Simulation summary

CsKUSe4 (space group Cmcm) / r²SCAN+rVV10 / hull distance: 90 meV/atom / E_coh: 3.96 eV per atom / ρ: 4.84 g/cc / heat of formation with spin-orbit effects included: -1.335 eV per atom